Crystal; Symmetry; Theory; Remark; Result
La4SiO8; Pnma; r2SCAN; -; "theoretical direct band gap deformation potential ∂Eg,dir/∂ln V -1.07 eV; bulk modulus of elasticity 114 GPa"
BaFeCr2O8; P-1; r²SCAN+U; -; "theoretical direct band gap deformation potential ∂Eg,dir/∂ln V 0.57 eV; d ln μ/d ln V of the magnetic moment μ -0.07; bulk modulus of elasticity 17.5 GPa"
orthorhombic BaCrO3; C2221; r²SCAN+U; -; "theoretical direct band gap deformation potential ∂Eg,dir/∂ln V 0.45 eV; d ln μ/d ln V of the magnetic moment μ 0.47; bulk modulus of elasticity 134 GPa"
monoclinic Sm2Ta2O7Cl2; C2/m; r2SCAN; 4f levels left out; "theoretical direct band gap deformation potential ∂Eg,dir/∂ln V -3.09 eV; bulk modulus of elasticity 135 GPa"
tetragonal Hf2ZrPt4Sb4; I-42m; r2SCAN; -; "theoretical direct band gap deformation potential ∂Eg,dir/∂ln V -0.59 eV; bulk modulus of elasticity 126 GPa"
orthorhombic SrCaZnP2; Cmc21; r2SCAN; -; "theoretical direct band gap deformation potential ∂Eg,dir/∂ln V -1.69 eV; bulk modulus of elasticity 43.3 GPa"
FeNbF6; P-1; r²SCAN+U; -; "theoretical direct band gap deformation potential ∂Eg,dir/∂ln V -0.21 eV; d ln μ/d ln V of the magnetic moment μ 0.01; bulk modulus of elasticity 10.6 GPa"
tetragonal MgCuAs; P4/nmm; r2SCAN; -; "theoretical direct band gap deformation potential ∂Eg,dir/∂ln V -5.00 eV; bulk modulus of elasticity 86.0 GPa"